Relaxed structures from a DFT study of the P vacancy at the In core of the 30° Shockley partial in InP (F-43m)

They can include metastable forms and reference structures, such as a clean host or a free molecule. Learned potentials proposed many of the starting structures, and made any amorphous part.

The defect in the dipole's cell (In288P287, charge -1), relaxed in r2SCAN:
575
Lattice="22.3452 -20.4671 0.9988 21.172 20.4671 -0.9253 0 0 16.707" pbc="T T T"
P 13.004 9.809 -0.426
In 29.912 10.643 -0.328
In 15.423 10.687 -0.318
P 15.437 13.258 -0.336
P 17.897 6.389 -0.237
P 25.148 6.373 -0.186
In 20.318 7.229 -0.194
In 27.555 7.22 -0.234
P 20.286 9.783 -0.22
P 27.516 9.778 -0.249
In 22.7 10.631 -0.207
P 22.699 13.187 -0.178
In 25.104 14.038 -0.203
In 17.868 14.084 -0.219
In 25.226 3.816 -0.117
P 17.931 16.644 -0.147
P 25.127 16.594 -0.125
In 20.356 17.493 -0.092
In 15.864 0.443 0.033
In 22.958 0.412 0.031
P 13.524 -0.478 0.139
In 28.032 -2.973 0.222
In 13.553 -3.035 0.293
P 32.978 -3.732 0.359
In 11.181 -6.568 0.489
In 32.953 -6.305 0.465
P 11.229 -4.05 0.494
P 8.74 -7.28 0.623
In 6.343 -3.005 0.735
In 35.413 -2.877 0.782
P 6.38 -0.44 0.868
P 42.827 -0.41 1.046
In 40.379 0.434 1.038
In 4.041 0.469 0.982
P 4.397 3.003 1.241
P 35.585 -0.367 1.297
In 6.848 3.835 1.3
P 6.916 6.391 1.415
P 9.97 -0.635 1.632
In 35.911 3.911 1.555
P 35.958 6.462 1.593
In 9.354 7.211 1.608
In 11.793 10.682 1.649
P 11.89 2.925 1.712
P 33.511 3.126 1.737
In 31.148 7.295 1.739
In 14.302 3.832 1.838
P 14.242 6.39 1.751
In 16.665 7.247 1.83
P 16.644 9.807 1.78
P 31.131 9.842 1.75
In 26.316 10.627 1.847
In 28.837 3.821 1.921
P 21.53 6.374 1.901
P 28.766 6.386 1.851
In 23.944 7.221 1.902
P 23.908 9.778 1.879
In 19.067 10.65 1.855
P 19.078 13.21 1.872
P 26.308 13.184 1.871
In 21.494 14.057 1.909
P 31.247 -0.454 2.042
P 19.191 2.973 1.951
P 26.435 2.968 1.978
In 21.606 3.819 1.976
P 21.548 16.617 1.99
In 23.96 17.476 1.981
P 24.196 -0.44 2.118
In 12.242 0.413 2.141
In 19.362 0.424 2.136
In 26.604 0.413 2.091
In 21.905 -16.63 2.242
P 16.956 -0.426 2.184
P 19.497 -17.488 2.297
P 21.995 -14.067 2.336
In 24.409 -13.215 2.338
In 22.003 -6.391 2.335
P 21.942 -3.835 2.259
In 17.11 -2.981 2.298
In 24.36 -2.992 2.264
In 17.194 -13.192 2.407
P 24.443 -10.654 2.369
P 17.203 -10.634 2.433
In 19.612 -9.792 2.377
In 26.864 -9.808 2.411
P 19.59 -7.235 2.357
P 26.859 -7.249 2.379
P 14.714 -3.846 2.409
P 29.239 -3.841 2.353
In 31.661 -2.951 2.389
In 33.497 0.647 2.377
In 14.758 -6.405 2.451
In 29.282 -6.395 2.45
In 9.964 -3.102 2.477
P 31.725 -10.682 2.55
In 12.379 -9.819 2.582
P 12.361 -7.266 2.615
P 34.162 -7.213 2.58
In 7.536 -6.436 2.721
In 36.596 -6.38 2.776
P 7.56 -3.883 2.773
P 36.65 -3.825 2.847
In 7.811 0.431 2.799
In 39.092 -2.995 2.972
P 2.92 -0.429 3.075
In 0.51 0.435 3.106
P 39.346 -0.45 3.199
In 36.961 0.385 3.343
P 8.126 2.931 3.373
P 37.081 2.968 3.607
In 10.585 3.727 3.739
P 10.579 6.31 3.72
In 34.772 7.274 3.702
P 32.345 6.514 3.83
In 12.997 7.215 3.823
P 13.003 9.786 3.755
In 32.386 3.981 3.855
P 17.887 6.375 3.929
In 27.565 7.232 3.941
P 20.284 9.783 3.942
P 27.527 9.791 3.929
In 15.43 10.638 3.869
In 29.93 10.655 3.854
P 15.454 13.197 3.873
P 15.527 2.971 3.964
P 30.039 2.966 4.004
In 17.956 3.818 4.019
P 25.158 6.376 3.991
In 20.308 7.224 3.977
In 22.698 10.637 3.963
P 22.71 13.198 3.986
In 17.876 14.045 3.973
In 25.119 14.056 3.968
P 25.184 16.619 4.039
P 22.826 2.968 4.074
In 25.232 3.817 4.061
P 17.937 16.6 4.064
In 20.354 17.465 4.097
P 27.739 -0.454 4.23
P 20.602 -0.436 4.213
In 15.667 0.425 4.234
In 23.004 0.416 4.205
In 30.131 0.387 4.177
P 23.107 -17.478 4.328
In 25.528 -16.617 4.333
In 20.733 -2.989 4.345
In 18.297 -16.633 4.4
P 25.618 -14.059 4.431
In 20.788 -13.213 4.431
P 23.21 -7.244 4.433
In 18.384 -6.395 4.45
P 18.328 -3.839 4.379
P 25.57 -3.848 4.376
In 27.993 -2.998 4.418
P 13.224 -0.435 4.367
P 18.382 -14.066 4.482
In 28.043 -13.211 4.496
P 20.811 -10.651 4.464
P 28.088 -10.649 4.511
In 16.005 -9.801 4.536
In 23.225 -9.803 4.454
P 15.98 -7.247 4.523
In 25.631 -6.403 4.457
P 32.987 -3.73 4.535
In 13.479 -2.988 4.476
P 13.602 -10.649 4.643
In 30.517 -9.796 4.62
P 30.534 -7.225 4.558
In 32.955 -6.311 4.643
In 11.118 -6.365 4.681
P 11.06 -3.77 4.69
P 8.734 -7.256 4.804
In 6.427 -2.996 4.899
In 35.46 -2.965 4.96
P 6.71 -0.434 4.988
In 4.254 0.429 5.115
In 33.598 0.65 5.171
P 42.868 -0.443 5.27
In 40.478 0.427 5.336
P 4.426 2.982 5.406
P 35.846 -0.479 5.48
In 6.867 3.814 5.458
P 6.923 6.376 5.58
In 35.957 3.882 5.732
P 35.978 6.435 5.772
In 9.355 7.204 5.778
In 11.792 10.671 5.825
P 11.835 2.886 5.92
P 33.567 3.098 5.917
P 14.226 6.356 5.935
In 31.154 7.278 5.946
P 31.132 9.828 5.935
In 14.27 3.794 6.027
P 28.764 6.387 6.028
In 16.658 7.205 6.007
P 16.653 9.76 5.958
In 19.072 10.62 6.031
In 26.307 10.623 6.02
P 19.099 13.175 6.049
P 19.193 2.976 6.124
In 21.608 3.82 6.149
In 28.833 3.824 6.075
P 21.525 6.376 6.074
In 23.939 7.221 6.072
P 23.898 9.779 6.053
P 26.292 13.18 6.052
In 21.508 14.043 6.084
In 23.982 17.479 6.14
P 31.486 -0.382 6.248
P 26.433 2.965 6.158
P 21.579 16.601 6.159
P 16.977 -0.437 6.282
P 24.181 -0.443 6.324
In 19.376 0.425 6.272
In 26.582 0.411 6.323
In 21.902 -16.622 6.427
P 21.936 -3.838 6.449
P 19.495 -17.483 6.482
P 21.991 -14.062 6.515
In 24.404 -13.204 6.518
P 24.442 -10.645 6.546
P 19.586 -7.239 6.544
In 21.999 -6.395 6.52
P 14.714 -3.86 6.536
P 29.264 -3.819 6.526
In 17.108 -2.991 6.455
In 24.352 -2.996 6.455
In 17.207 -13.199 6.59
P 17.205 -10.641 6.621
In 19.612 -9.797 6.56
In 26.865 -9.799 6.591
P 26.866 -7.239 6.556
In 14.761 -6.418 6.612
In 29.292 -6.38 6.627
In 31.691 -2.915 6.576
In 12.099 0.402 6.561
P 31.724 -10.69 6.726
In 12.381 -9.839 6.732
P 12.363 -7.285 6.71
P 34.158 -7.226 6.758
In 7.521 -6.447 6.907
In 9.923 -3.1 6.915
In 36.599 -6.419 6.969
P 7.522 -3.898 6.993
P 36.652 -3.87 7.046
In 39.082 -3.007 7.166
P 2.99 -0.426 7.18
In 7.662 0.445 7.224
In 0.589 0.435 7.264
P 39.311 -0.458 7.427
In 36.923 0.436 7.61
P 8.078 2.964 7.575
P 9.921 -0.625 7.737
P 37.09 2.988 7.823
In 10.551 3.743 7.936
P 10.567 6.32 7.901
In 34.78 7.233 7.895
P 13.002 9.783 7.934
In 32.399 3.858 8.038
P 32.366 6.424 8.008
In 12.99 7.215 8.001
In 15.441 10.601 8.041
In 29.906 10.643 8.024
P 15.486 13.147 8.036
P 15.554 2.975 8.138
P 17.892 6.387 8.117
In 27.55 7.218 8.117
P 20.28 9.782 8.133
P 27.51 9.777 8.103
In 22.694 10.63 8.145
In 17.898 14.022 8.142
P 30.017 2.995 8.179
In 17.97 3.836 8.195
In 25.226 3.815 8.238
P 25.142 6.372 8.166
In 20.313 7.227 8.157
P 22.694 13.187 8.176
In 25.099 14.038 8.15
P 17.998 16.572 8.207
P 25.123 16.594 8.23
In 30.272 0.454 8.33
P 22.817 2.965 8.252
In 20.4 17.467 8.266
P 20.553 -0.432 8.399
P 27.855 -0.429 8.396
In 15.86 0.441 8.385
In 22.965 0.411 8.397
P 23.116 -17.477 8.505
In 25.538 -16.618 8.498
In 20.711 -2.987 8.525
P 13.52 -0.48 8.491
In 18.315 -16.639 8.604
P 25.62 -14.061 8.599
In 20.79 -13.216 8.615
P 20.818 -10.654 8.643
In 23.23 -9.8 8.635
P 23.222 -7.241 8.611
In 18.366 -6.397 8.631
In 25.642 -6.392 8.635
P 18.302 -3.837 8.56
P 25.593 -3.835 8.554
In 13.549 -3.036 8.646
In 28.02 -2.98 8.595
P 18.387 -14.073 8.669
In 28.048 -13.225 8.664
P 28.085 -10.66 8.686
In 15.986 -9.812 8.718
P 15.958 -7.249 8.706
P 30.524 -7.236 8.735
P 32.962 -3.758 8.717
P 13.582 -10.663 8.825
In 30.511 -9.804 8.795
In 11.174 -6.566 8.843
In 32.944 -6.328 8.819
P 11.225 -4.049 8.847
P 8.734 -7.28 8.976
In 6.339 -3.004 9.09
In 35.425 -2.977 9.123
P 6.378 -0.44 9.226
In 4.038 0.468 9.345
P 42.944 -0.442 9.439
In 40.534 0.406 9.505
P 35.589 -0.464 9.571
P 4.394 3.003 9.597
In 6.845 3.834 9.655
P 6.914 6.39 9.771
P 9.967 -0.634 9.981
In 35.958 3.763 10.015
P 35.981 6.349 9.963
In 9.352 7.208 9.964
In 11.789 10.676 10.004
P 11.888 2.922 10.066
P 33.537 3.054 10.142
P 14.241 6.383 10.109
In 31.149 7.284 10.082
P 31.13 9.834 10.095
In 14.3 3.827 10.193
P 28.762 6.387 10.201
In 16.668 7.231 10.198
P 16.649 9.786 10.162
P 23.901 9.781 10.233
In 19.07 10.635 10.222
In 26.309 10.628 10.197
P 26.302 13.185 10.225
P 19.186 2.975 10.306
P 26.434 2.965 10.332
In 21.601 3.821 10.327
In 28.832 3.825 10.278
P 21.524 6.377 10.255
In 23.937 7.223 10.253
P 19.086 13.191 10.253
In 21.499 14.047 10.275
In 23.966 17.47 10.347
P 21.559 16.603 10.367
P 16.951 -0.427 10.536
P 24.217 -0.437 10.482
P 31.389 -0.415 10.474
In 12.239 0.411 10.493
In 19.355 0.426 10.489
In 26.634 0.411 10.473
In 21.904 -16.634 10.615
P 21.942 -3.838 10.616
In 24.359 -2.991 10.626
P 19.499 -17.505 10.68
P 21.994 -14.073 10.695
In 24.408 -13.215 10.697
P 24.444 -10.654 10.725
In 19.606 -9.808 10.735
P 19.588 -7.247 10.713
P 26.868 -7.242 10.734
In 22 -6.396 10.692
P 29.265 -3.824 10.708
In 17.107 -2.982 10.651
In 17.192 -13.229 10.778
P 17.201 -10.665 10.792
In 26.866 -9.801 10.767
In 14.754 -6.407 10.803
In 29.293 -6.38 10.808
P 14.711 -3.848 10.761
In 9.959 -3.099 10.829
In 31.7 -2.937 10.781
P 31.723 -10.686 10.905
In 12.376 -9.822 10.929
P 34.164 -7.223 10.931
P 12.357 -7.269 10.965
In 33.67 0.616 10.961
In 36.617 -6.458 11.108
In 7.53 -6.434 11.072
P 7.556 -3.881 11.127
P 36.721 -3.942 11.129
In 7.812 0.433 11.155
In 39.144 -3.06 11.301
P 2.945 -0.436 11.453
In 0.543 0.428 11.516
P 39.352 -0.509 11.562
P 8.128 2.933 11.727
In 36.822 -0.139 11.837
In 39.392 3.723 11.87
In 34.777 7.264 12.028
P 37.045 2.681 12.063
In 10.587 3.729 12.093
P 10.581 6.313 12.075
P 13.004 9.792 12.112
In 32.376 3.987 12.204
P 32.346 6.518 12.172
In 12.998 7.221 12.179
In 15.428 10.65 12.242
In 29.926 10.658 12.195
P 15.526 2.972 12.32
P 17.888 6.376 12.299
P 25.153 6.38 12.34
In 20.308 7.224 12.338
In 27.559 7.237 12.289
P 20.285 9.781 12.312
P 27.524 9.795 12.277
In 22.699 10.635 12.324
P 15.448 13.21 12.251
In 17.872 14.051 12.344
In 25.12 14.053 12.327
P 22.821 2.97 12.423
P 30.033 2.982 12.361
In 17.956 3.819 12.379
In 25.226 3.822 12.409
P 22.711 13.195 12.354
P 25.186 16.616 12.406
P 17.925 16.603 12.452
In 20.34 17.465 12.46
P 20.595 -0.436 12.562
P 27.82 -0.433 12.6
In 15.663 0.426 12.587
In 22.994 0.418 12.55
In 30.235 0.415 12.585
P 23.116 -17.48 12.696
In 25.535 -16.612 12.694
P 18.326 -3.84 12.732
P 25.589 -3.839 12.731
In 20.73 -2.989 12.698
P 13.221 -0.434 12.719
P 18.361 -14.145 12.845
P 25.625 -14.053 12.787
In 20.762 -13.248 12.79
P 20.804 -10.676 12.819
In 23.218 -9.811 12.809
P 23.215 -7.248 12.787
In 18.383 -6.396 12.802
In 25.638 -6.397 12.811
In 13.477 -2.986 12.828
In 28.018 -2.984 12.774
In 28.05 -13.198 12.851
P 28.102 -10.633 12.864
In 16.003 -9.804 12.884
P 15.979 -7.249 12.873
P 30.574 -7.185 12.905
P 33.118 -3.632 12.865
P 13.602 -10.656 12.981
In 30.532 -9.763 12.971
In 11.115 -6.36 13.027
In 33.002 -6.224 12.983
P 11.058 -3.765 13.04
In 35.655 -2.615 13.076
P 8.732 -7.254 13.151
In 6.428 -2.996 13.258
P 6.723 -0.435 13.349
In 4.271 0.429 13.486
P 42.818 -0.441 13.642
In 40.396 0.399 13.727
P 4.437 2.984 13.763
In 6.875 3.822 13.812
In 34.053 0.641 13.885
P 6.931 6.386 13.932
In 35.953 3.924 14.069
P 35.979 6.472 14.107
In 9.362 7.221 14.13
In 11.798 10.707 14.172
P 11.839 2.889 14.274
P 33.551 3.159 14.263
P 14.229 6.364 14.29
In 31.145 7.299 14.279
P 16.648 9.784 14.333
P 31.129 9.845 14.277
In 14.273 3.8 14.382
In 28.82 3.839 14.427
P 21.53 6.375 14.431
P 28.758 6.399 14.375
In 16.657 7.224 14.372
In 23.942 7.221 14.428
P 23.904 9.777 14.409
In 19.071 10.633 14.396
In 26.312 10.622 14.375
P 19.091 13.189 14.423
P 26.299 13.177 14.408
In 21.503 14.05 14.446
P 19.195 2.975 14.479
P 26.423 2.971 14.504
In 21.609 3.82 14.503
P 21.564 16.608 14.526
In 23.972 17.479 14.501
P 16.974 -0.435 14.633
P 31.653 -0.317 14.624
In 19.372 0.425 14.623
In 26.568 0.415 14.647
P 24.171 -0.443 14.663
In 21.895 -16.624 14.786
P 21.939 -3.837 14.8
In 17.107 -2.988 14.806
In 24.356 -2.994 14.803
P 19.498 -17.506 14.857
P 21.991 -14.063 14.871
In 17.21 -13.188 14.929
In 24.404 -13.199 14.87
P 24.45 -10.639 14.898
In 19.615 -9.793 14.909
In 26.874 -9.786 14.942
P 19.589 -7.235 14.895
P 26.888 -7.223 14.906
In 22.002 -6.393 14.87
P 14.714 -3.856 14.887
P 29.318 -3.788 14.871
In 31.758 -2.863 14.891
In 12.102 0.405 14.916
P 17.208 -10.631 14.968
In 14.761 -6.413 14.96
In 29.318 -6.353 14.97
P 31.734 -10.67 15.076
In 12.378 -9.827 15.064
P 12.362 -7.275 15.054
P 34.161 -7.184 15.101
In 7.527 -6.45 15.261
In 36.564 -6.266 15.278
P 7.527 -3.901 15.348
P 36.578 -3.682 15.317
In 9.927 -3.1 15.27
In 39.02 -2.906 15.508
P 2.973 -0.424 15.536
In 0.566 0.431 15.617
In 7.674 0.45 15.581
P 38.959 -0.344 15.706
In 36.382 0.567 15.723
P 8.086 2.97 15.929
P 9.928 -0.625 16.095
P 37.069 3.047 16.169
In 34.763 7.285 16.215
In 10.557 3.753 16.288
P 10.574 6.333 16.251
In 32.369 3.928 16.354
P 32.349 6.481 16.351
In 12.996 7.235 16.352
P 15.557 2.977 16.492
P 30.006 3.002 16.519
In 17.973 3.838 16.55
In 30.23 0.45 16.598
P 22.818 2.966 16.604
P 20.549 -0.433 16.747
P 27.82 -0.427 16.715
In 25.544 -16.615 16.849
P 23.125 -17.48 16.854
In 18.293 -16.614 16.943
P 25.625 -14.057 16.95
P 18.303 -3.831 16.91
P 25.603 -3.832 16.9
In 20.713 -2.985 16.874
P 18.386 -14.049 17.014
In 20.791 -13.204 16.966
In 28.053 -13.218 17.015
P 28.092 -10.653 17.037
P 20.822 -10.643 16.994
In 23.235 -9.795 16.986
P 23.227 -7.236 16.961
In 18.369 -6.39 16.98
In 25.648 -6.389 16.982
In 15.988 -9.795 17.062
In 30.518 -9.792 17.146
P 15.96 -7.236 17.055
P 30.534 -7.221 17.086
P 13.576 -10.621 17.165
